intermetallic CuAlSn2 in C2 by r2SCAN → volumetric mass density 5.59 g/cm3, energy relative to competing phases 60 meV atom⁻¹, atomization energy per atom 3.56 eV/atom, DOS at the Fermi level 0.13 per eV per atom